DFT results

a 6-atom Au cluster on Ti(0001), unreacted with the surface / r²SCAN+rVV10 (remark: this method missed its lab check; the slab's magnetism may be an artefact) / energy of the heaped or upright form less the flat-lying form 1.25 eV
anatase GeO2, stress-free / HSE06 on r²SCAN+rVV10 geometries (remark: the same calculation in r2SCAN+rVV10 missed its lab check) / relative phase energy E − E(rutile) 201.1 meV per formula unit